Simulation summary

According to DFT (LDA), the (100) surface of monoclinic CoNiGeSi [P2_1] (13.7 Å film) (remark: doubtful: it includes the strain energy of another functional's geometry) has a surface energy per unit area of 1.3 J m-2. According to DFT-PBEsol, the (101) surface of tetragonal SrFe2As2 [I4/mmm] (11.3 Å film) (remark: doubtful: it includes the strain energy of another functional's geometry) has a surface energy per unit area of 1.5 J m-2. At the DFT-r2SCAN level, the (10-10) surface of C14 Laves phase ZrRu2 (8.9 Å film) (remark: doubtful: it includes the strain energy of another functional's geometry) shows a surface energy per unit area of 2.6 J m-2. At the DFT-PBEsol level, the (100) surface of orthorhombic ordered Zr0.5Ti0.5O2 [Pmn2_1] (5.8 Å film) shows a surface energy per unit area of 0.4 J m-2.